Task: estimate the DFT-PBE result for CsInTi2O6 (P4/mmm) (on the lattice of CsInHf2O6).
Answer: calculated bandgap 0.24 eV